Q: What does r2SCAN+rVV10 give for RbBaTaS4 in P21/m?
A: The distance to the convex hull is 22 meV atom⁻¹, the cohesive energy per atom is 5.10 eV/atom, the density ρ is 4.10 g/cm^3 and the ΔE_f with SOC is -1.712 eV/atom.